First-principles data

We ran HSE12s on CsRbGeF4Br2 [I-4m2] and found that its transverse speed of sound in a polycrystal is 1.135 km/s and its elastic Debye temperature is 125.8 K.